Computed values

lithium hexafluoroplumbate(11-20) (space group No. 162), 10.1 Å film by PET-MAD-S 1.6 (machine-learned potential) -> surface energy σ 0.92 J/m^2
La2Cu3Ge (space group Fmmm), neutral Ge-on-Cu antisite (site 2 of 2), 36-atom cell by PBEsol -> average DOS within approximately ±0.4 eV of the Fermi level 0.679 states/eV per atom
BaMgAsF (space group P4/nmm), Si substituting for As, 1 in 8 by r2SCAN -> substitution energy E_sub 2.96 eV
Mg5AgIn4 (space group P4/mmm), (110) surface, 9.2 Å film by PET-OMat-S (machine-learned potential) -> surface energy σ 0.54 J/m^2
Au2Ti (space group No. 139), Mg substitutional on Au, 25% Mg by r2SCAN (remark: doubtful: the cells may differ in a second way, such as a distortion that only some of them made, so their differences needn't come from the stated change) -> average DOS within approximately ±0.4 eV of the Fermi level 0.523 states/eV per atom, DOS spin polarization near EF 45.76 %, total spin magnetic moment of the cell 1.93 μB, largest local magnetic moment (spin contribution) 0.988 μB
Rh4Cu (space group I4/m) by PBEsol -> bulk modulus 267 GPa
YAl (space group Pm-3m), (110) surface, 7.6 Å film by PBEsol -> surface energy σ 1.31 J/m^2
Pb2HgSr4 (space group No. 166) by PBEsol -> elastic modulus C44 18.81 GPa, Poisson's ratio νH in the Hill approximation 0.225, longitudinal sound speed in the polycrystalline material 2.912 km/s, transverse wave speed cT in a polycrystalline solid 1.736 km/s, θD from elastic constants 172.6 K